AlKSi$_{2}$O$_{6}$ [C2] / r2SCAN, of the electrons alone, at long wavelengths / refractive index: 1.484 / birefringence: 0.003 [experiment: AlKSi2O6 (I41/a): refractive index = 1.508 (at 589 nm); AlKSi2O6 (leucite, tetragonal, I41/a): size of the birefringence = 0.001 (at 589 nm, uniaxial positive)]
PdGeS [P2$_{1}$3] / HSE06 with spin-orbit coupling / excess of the least direct gap over the band gap by HSE06 with spin-orbit coupling: 0.54 eV / narrowing of HSE06's band gap by spin-orbit coupling: 0.02 eV